At the HSE06 on r²SCAN geometries level, a Zn atom (neighbours O at 1.89 and 1.97 Å; H at 1.58 Å; nearest metal Zn at 3.16 Å; 1.58 Å from the defect) at an O vacancy with one H 2.4 Å away (charge 0; as H on metal; the missing O was bonded to 1 Ga and 3 Zn; the metals nearest to the vacant site are Ga at 1.7 Å, Zn at 2.1 Å, Zn at 2.1 Å, Zn at 2.5 Å and Ga at 3.2 Å) in amorphous gallium zinc oxide with an atomic Ga:Zn ratio of 1:5 (remark: a learned potential made the glass; this form is never the stable one in HSE06) shows a net s spin on the atom (in its PAW sphere) of -0.001 electrons, a net p spin on the atom (in its PAW sphere) of 0.012 electrons and a net d spin on the atom (in its PAW sphere) of 0.008 electrons.
At the r²SCAN level, an H atom (neighbours Zn at 1.86 Å (which has 3 O), In at 2.02 Å (5 O), In at 2.02 Å (2 O); nearest O at 2.70 and 2.71 Å) at an O vacancy holding one H (charge 0; as H on metal; the missing O was bonded to 2 In and 2 Zn; nearest metals In at 1.6 Å, In at 2.1 Å, Zn at 2.3 Å, Zn at 3.1 Å and Zn at 3.5 Å) in amorphous oxide with a metal composition of In:Ga:Zn = 5:1:6 (remark: a learned potential made the glass; it may ionize in a larger cell; this form is never the stable one in HSE06) shows a net s spin on the atom (in its PAW sphere) of 0.034 electrons.
At the r²SCAN level, an O atom (neighbours Zn at 1.91 Å (which has 4 O), Ga at 1.97 Å (4 O), Zn at 2.11 Å (5 O), In at 2.15 Å (6 O); 3.38 Å from the defect) at an O vacancy holding one H (charge 0; as H on metal; the missing O was bonded to 1 In, 1 Ga and 1 Zn; nearest metals Zn at 1.7 Å, Ga at 2.0 Å, In at 2.6 Å, Ga at 3.1 Å and Ga at 3.3 Å) in amorphous oxide with a metal composition of In:Ga:Zn = 1:2:1 (remark: a learned potential made the glass; it may ionize in a larger cell; this form is never the stable one in HSE06) shows a net s spin on the atom (in its PAW sphere) of 0.005 electrons and a net p spin on the atom (in its PAW sphere) of 0.036 electrons.
According to r²SCAN, an In atom (neighbours O at 2.07, 2.10, 2.27, 2.39 and 2.44 Å; nearest metal Zn at 3.14 Å; 2.1 Å from the defect) with the most spin in its sphere at an O vacancy with one H 2.1 Å away (charge 0; as H on metal; the missing O was bonded to 2 In and 1 Zn; the metals nearest to the vacant site are In at 2.1 Å, In at 2.1 Å, Zn at 2.4 Å, Zn at 3.6 Å and Zn at 3.6 Å) in low-density a-InGaZnO4 (ρ = 5.53 g/cm³) (remark: a learned potential made the glass; the structure isn't a minimum in HSE06; it may ionize in a larger cell; this form is never the stable one in HSE06) has a net s spin on the atom (in its PAW sphere) of 0.108 electrons, a net p spin on the atom (in its PAW sphere) of 0.059 electrons and a net d spin on the atom (in its PAW sphere) of 0.003 electrons.
According to LAK on r²SCAN geometries, an In atom (neighbours O at 2.07, 2.12 and 2.16 Å; H at 1.97 Å; nearest metal Ga at 2.99 Å; 1.79 Å from the defect) at an O vacancy with one H 2.3 Å away (charge 0; as H on metal; the missing O was bonded to 2 In and 1 Ga; the metals nearest to the vacant site are Ga at 1.7 Å, In at 1.8 Å, In at 2.5 Å, Ga at 2.9 Å and Zn at 3.1 Å) in amorphous oxide with a metal composition of In:Ga:Zn = 2:3:1 (remark: a learned potential made the glass; this form is never the stable one in HSE06) has a net s spin on the atom (in its PAW sphere) of 0.043 electrons, a net p spin on the atom (in its PAW sphere) of 0.040 electrons and a net d spin on the atom (in its PAW sphere) of 0.011 electrons.
According to HSE06 on r²SCAN geometries, an In atom (neighbours O at 2.04, 2.06, 2.08 and 2.08 Å; nearest metal Zn at 3.10 Å; 4.53 Å from the defect) at an O vacancy holding one H (charge 0; as H on metal; the missing O was bonded to 1 Ga and 2 Zn; nearest metals Ga at 1.9 Å, Zn at 2.0 Å, Zn at 2.3 Å, In at 2.8 Å and Zn at 3.5 Å) in amorphous oxide with a metal composition of In:Ga:Zn = 1:1:4 (remark: a learned potential made the glass; it may ionize in a larger cell; this form is never the stable one in HSE06) has a net s spin on the atom (in its PAW sphere) of 0.002 electrons, a net p spin on the atom (in its PAW sphere) of -0.001 electrons and a net d spin on the atom (in its PAW sphere) of 0.000 electrons.
According to HSE06 on r²SCAN geometries, an H atom (neighbours Ga at 1.90 Å (which has 4 O), Zn at 2.02 Å (4 O), In at 2.05 Å (3 O); nearest O at 2.50 and 2.64 Å) at an O vacancy holding one H (charge 0; as H on metal; the missing O was bonded to 1 In, 1 Ga and 2 Zn; nearest metals In at 1.6 Å, Zn at 2.3 Å, Zn at 2.4 Å, Ga at 2.4 Å and Ga at 3.5 Å) in amorphous oxide with a metal composition of In:Ga:Zn = 1:1:2 (remark: a learned potential made the glass; this form is never the stable one in HSE06) has a net s spin on the atom (in its PAW sphere) of 0.054 electrons.
According to HSE06 on r²SCAN geometries, an In atom (neighbours O at 2.03, 2.07, 2.10 and 2.15 Å; nearest metal In at 3.21 Å; 2.39 Å from the defect) at an O vacancy holding one H (charge 0; as H on metal; the missing O was bonded to 2 In and 1 Ga; nearest metals In at 2.1 Å, Ga at 2.2 Å, In at 2.4 Å, Zn at 3.8 Å and In at 3.9 Å) in amorphous oxide with a metal composition of In:Ga:Zn = 10:1:1 (remark: a learned potential made the glass; it may ionize in a larger cell; this form is never the stable one in HSE06) has a net s spin on the atom (in its PAW sphere) of 0.008 electrons, a net p spin on the atom (in its PAW sphere) of 0.009 electrons and a net d spin on the atom (in its PAW sphere) of 0.006 electrons.
According to HSE06 on r²SCAN geometries, an O atom (neighbours Ga at 1.96 Å (which has 3 O), Ga at 2.06 Å (5 O), In at 2.16 Å (5 O), Zn at 2.16 Å (5 O); 4.1 Å from the defect) at an O vacancy holding one H (charge 0; as H on metal; the missing O was bonded to 2 Ga and 1 Zn; nearest metals Ga at 1.7 Å, Zn at 1.9 Å, Ga at 2.3 Å, Zn at 3.0 Å and In at 3.4 Å) in amorphous In-Ga-Zn oxide (In:Ga:Zn = 2:1:2) (remark: a learned potential made the glass; it may ionize in a larger cell; this form is never the stable one in HSE06) has a net s spin on the atom (in its PAW sphere) of 0.009 electrons and a net p spin on the atom (in its PAW sphere) of 0.044 electrons.
According to HSE06 on r²SCAN geometries, an O atom (neighbours Ga at 1.85 Å (which has 4 O), Ga at 1.89 Å (3 O), Ga at 1.97 Å (5 O); 2.77 Å from the defect) at an O vacancy holding one H (charge 0; as H on metal; the missing O was bonded to 3 Ga; nearest metals Ga at 1.6 Å, Ga at 2.0 Å, Ga at 2.1 Å, Zn at 3.2 Å and Zn at 3.3 Å) in amorphous gallium zinc oxide with an atomic Ga:Zn ratio of 1:1 (remark: a learned potential made the glass; it may ionize in a larger cell; this form is never the stable one in HSE06) has a net s spin on the atom (in its PAW sphere) of 0.009 electrons and a net p spin on the atom (in its PAW sphere) of 0.067 electrons.
According to r²SCAN, a Ga atom (neighbours O at 1.83, 1.86, 1.87 and 1.88 Å; nearest metal Zn at 3.02 Å; 4.62 Å from the defect) at an O vacancy (charge +1; the missing O was bonded to 2 Ga and 1 Zn; nearest metals Ga at 1.9 Å, Zn at 2.5 Å, Zn at 2.9 Å, Ga at 3.2 Å and Ga at 3.5 Å) in amorphous gallium zinc oxide with an atomic Ga:Zn ratio of 2:1 (remark: a learned potential made the glass; this form is never the stable one in HSE06) has a net s spin on the atom (in its PAW sphere) of 0.013 electrons, a net p spin on the atom (in its PAW sphere) of 0.011 electrons and a net d spin on the atom (in its PAW sphere) of 0.001 electrons.
At the LAK on r²SCAN geometries level, an In atom (neighbours O at 2.11, 2.13, 2.14 and 2.22 Å; nearest metal Ga at 3.14 Å; 1.69 Å from the defect) with the most spin in its sphere at an O vacancy with one H 3.5 Å away (charge 0; as H on metal; the missing O was bonded to 1 In, 1 Ga and 2 Zn; the metals nearest to the vacant site are In at 1.7 Å, In at 2.2 Å, In at 2.3 Å, Zn at 2.9 Å and Ga at 3.4 Å) in amorphous oxide with a metal composition of In:Ga:Zn = 4:2:3 (remark: a learned potential made the glass; this form is never the stable one in HSE06) shows a net s spin on the atom (in its PAW sphere) of 0.078 electrons, a net p spin on the atom (in its PAW sphere) of 0.084 electrons and a net d spin on the atom (in its PAW sphere) of 0.007 electrons.